First-principles data

## NiSi (space group Pnma), dissolved Cu, rich limits set by the pure elements or spontaneous vacancies, ignoring other compounds
PBEsol on r2SCAN geometries results
remark: the same calculation in r2SCAN missed its lab check
activation energy for Ni-vacancy-mediated diffusion at equilibrium under Ni-rich conditions, referenced to the most stable site: 5.73 eV
activation energy for Si-vacancy-mediated diffusion at equilibrium under Ni-rich conditions, referenced to the most stable site: 2.23 eV
activation energy for Ni-vacancy-mediated diffusion at equilibrium under Si-rich conditions, referenced to the most stable site: 3.29 eV
activation energy for Si-vacancy-mediated diffusion at equilibrium under Si-rich conditions, referenced to the most stable site: 4.52 eV